Simulation summary

formula & symmetry & system & theory & result \\
\hline
MgAs$_2$O$_4$ & C2/m, #12 & - & PBEsol & hole mass (harmonic mean over directions) 3.603 m_e; shear modulus (Hill average) 27.65 GPa; Young's modulus (Hill average) 63.38 GPa; highest zone-centre vibration of the computed cell 683.7 cm⁻¹; Poisson's ratio (Hill average) 0.146; longitudinal speed of sound in a polycrystal 4.095 km/s \\
ZnGa$_2$Se$_2$S$_2$ & C2, #5 & - & r²SCAN+D4 & volume 22.0 Å³ per atom \\
HfAuCu$_4$ & F-43m, #216 & +1% biaxial strain in the (001) plane & PET-OMat-S (machine-learned potential) & lowest optical phonon at the zone centre (negative if imaginary) 92.60 cm⁻¹ \\
FrInO2 & I-42d & - & r2SCAN & calculated smallest direct gap 2.239 eV \\
CoNi$_2$Pt$_3$Cu$_6$ & C2/m, #12 & - & PBEsol & formation energy 0.01 eV per atom \\
LaSc2LuO6 & P3m1 & - & HSE06 & calculated band gap 5.12 eV \\
SnTi2S6 & C2/m & - & rVV10 & electron effective mass 0.76 electron masses \\
FeNi3Al4 & P4/mmm & -2.4% biaxial strain in the (100) plane & HSE06 & volume 11.4 Å³ per atom \\